Computed values

Mg2SrAs2O8 in P-3 by r2SCAN → calculated band gap 4.38 eV
RhNiTe in F-43m by PBEsol → volume 17.3 Å³/atom
FeTi2 in I4/mmm by SCAN+rVV10 (remark: doubtful: it includes the strain energy of another functional's geometry) → energy of formation -0.21 eV/atom
PtV3TiZr in R3m by vdW-DF-C09 → density of states within about 0.2 eV of the Fermi level 0.879 states/eV per atom
In5N2PAs2 in R3m by PET-MAD-S 1.6 (machine-learned potential) → shear modulus (Hill average) 31.75 GPa, Young's modulus (Hill average) 83.76 GPa, elastic constant C11 120.3 GPa, elastic constant C12 51.70 GPa, elastic constant C13 49.28 GPa, elastic constant C33 156.6 GPa
SnHf4S3Se7 in P3m1, uniaxial [1-100] strain of +0.8% by PET-MAD-S 1.6+D3(BJ) (machine-learned potential) → energy relative to the unstrained cell 0.536 meV/atom, uniaxial stress, positive in tension 0.891 GPa
CuMoO4 in Cmmm by r2SCAN (remark: doubtful: two programs disagree under PBEsol) → lattice constant b 7.230 Å
BiGa2Sr2 in Cmmm, biaxially strained by +2% in the (001) plane by r²SCAN+SOC → volume 30.1 Å³/atom
YLaK2O4 in P2/m by SCAN+rVV10 (remark: doubtful) → mean electron mass 0.73 m_e
CsSbN2 in Fd-3m by r²SCAN0 → calculated smallest direct gap 2.388 eV, median energy of the optical transitions 8.866 eV
Ti4GeSSe9 in Cm by r²SCAN+D3(BJ) → mean distance from the Ti site to its 6 nearest neighbours 2.535 Å
Ta6WSi in Pm-3 by r2SCAN → Poisson's ratio (Hill average) 0.312, longitudinal speed of sound in a polycrystal 4.627 km/s, transverse speed of sound in a polycrystal 2.419 km/s, elastic Debye temperature 312.2 K
Lu2S3 in R-3m, +2% biaxial strain in the (0001) plane by MACE-MPA-0+D3(BJ) (machine-learned potential) → energy relative to the unstrained cell 6.538 meV/atom, mean in-plane stress, positive in tension 2.090 GPa
RbLi2YCl6 in R-3, on the lattice of RbLi2BiCl6 by PBEsol → shear modulus (Hill average) 7.39 GPa, Young's modulus (Hill average) 18.78 GPa, elastic constant C11 30.51 GPa, elastic constant C12 9.47 GPa, elastic constant C13 6.11 GPa
ordered Hf1.5Ti0.5CTe in P-3m1 by SCAN+rVV10 → density of states within about 0.4 eV of the Fermi level 0.257 states/eV per atom
ordered HfSnS2.5Se1.5 in Pm by r²SCAN+D3(BJ) → calculated band gap 0.20 eV